Simulation summary

Ti(0001) with 0.8 F/nm² on the terrace, etch step *Ti + *F → TiF(g) (the Ti is an adatom, and takes F from the terrace), surface area of 1.19 nm² per cell; RPBE//r2SCAN+rVV10 (remark: not checked against measurements; its electronic state is in doubt; r2SCAN+rVV10's magnetism here may be an artefact; the open-shell product is less sure); reaction energy to the separated products: 3.91 eV; product desorption energy: 3.65 eV
the reaction Si(CH3)(OC(CH3)(CHC(CH3)(O)))* → acac* + SiCH3* on Cu(111), acac: acetylacetonate; rev-vdW-DF2 (remark: not checked against measurements); reaction energy at infinite separation of the adsorbed species: 0.57 eV
*SiIN(C(CH<sub>3</sub>)(NCH<sub>3</sub>))(CH<sub>3</sub>) → *Me-amd + *SiI on CoSi<sub>2</sub>(111) (Si-term.), Me-amd: N,N'-dimethylacetamidinate; r2SCAN+rVV10//rev-vdW-DF2 (remark: not checked against measurements); reaction energy at infinite separation of the adsorbed species: -0.06 eV
otherwise clean Si(001)-2×1, with one Ga atom just under the site, reaction Cl* + H* → HCl(g) (recombinative desorption) at neighbouring atoms of two dimers in one row (Si-Cl and Si-H), 2.36 nm² cell; rev-vdW-DF2//r2SCAN+rVV10 (remark: not checked against measurements); reaction energy to the separated products: 2.35 eV
the reaction CH3CH2OH* → CH2CH2OH* + H* on Rh(111); rev-vdW-DF2 (remark: not checked against measurements); reaction energy at infinite separation of the adsorbed species: -0.04 eV
a-Si<sub>3</sub>N<sub>4</sub> with 4.3 NH<sub>2</sub>/nm² and 4.3 NH/nm², reaction N-H* + Mo(MeCp)(CO)2(NO) → N-Mo(CO)2(NO)* + MeCpH (Mo(MeCp)(CO)2(NO) = dicarbonyl(methylcyclopentadienyl)(nitrosyl)molybdenum) at a full inhibitor layer of acetylacetone (enol) (bound by Hacac + NH2* → C5H7O2* + NH3; 3.4 per nm²), less one molecule per cell,, A = 1.16 nm² per cell; rev-vdW-DF2//r2SCAN+rVV10 (remark: not checked against measurements; its edge-sharing tetrahedra may be unusually reactive; one patch of a glass that a learned potential made; the slab has a lower form); ΔE<sub>r</sub> for forming the adsorbed products from the non-interacting reactants: 1.41 eV
clean Si(001)-2×1 with +1.5% in-plane biaxial strain, reaction Al (adatom) + Si (top layer) → Al (top layer) + Si (adatom) (an adatom's exchange into the top layer), A = 2.44 nm² per surface cell; rev-vdW-DF2//r2SCAN+rVV10 (remark: not checked against measurements; a bare dimer is flat rather than buckled in some state; on this stretched face a flat dimer may be lower); reaction energy ΔE: 0.46 eV; ΔE to the best-site product found: 0.24 eV
Al(C₂H₅)₃ + RhCl₃ → Al(C₂H₅)₃Cl + RhCl₂ reaction with all species adsorbed on Al/Rh-terminated RhAl(110); optB88-vdW//rev-vdW-DF2 (remark: this method puts whole depositions too far uphill); reaction energy at infinite separation of the adsorbed species: -0.43 eV